{"compound": "AlN", "system": "Ge-Li pair (GeAl–LiAl), charge +1, spin 1, about C1 symmetry, nucleus: Al with 4 N at 1.86 to 1.89 Å, 1.89 Å from the atom with the most spin", "method": "HSE06", "remark": "the ground state is unsure; the sign means little, as η is near 1", "²⁷Al nuclear quadrupole coupling constant (NQCC) [MHz]": 4.05, "asymmetry parameter η": 0.95}
{"compound": "α-Al2O3", "space_group": "R-3c", "system": "N on O's site next to Zn on Al's site, charge -1, spin 1/2, about C1 symmetry, nucleus: Al with 5 O at 1.89 to 1.95 Å and 1 N at 1.94 Å, 1.94 Å from the atom with the most spin", "method": "HSE06", "²⁷Al nuclear quadrupole coupling constant (NQCC) [MHz]": -5.44, "asymmetry parameter η": 0.37, "spin density integrated over the atom's Voronoi cell [electrons]": -0.001, "net s-electron spin within the atom's projector augmented-wave sphere [electrons]": -0.002, "p-orbital spin population in the atom's PAW sphere [electrons]": -0.003}